First-principles data

We ran RPBE on V_O near the SiO₂/4H-SiC interface, polar (0001) and (000-1) faces (5.2 Å into the amorphous SiO2 from interface 1, the Si face, (0001), of 4H-SiC against SiO2, total charge 0, reaction: Si-Si + a free H atom → Si• + H-Si, or a bridge of H) (remark: one path at one site in one model; the start is hardly a minimum; not checked against measurements) and found that its IS energy w.r.t. neutral site + H atom at infinite separation is 0.22 eV.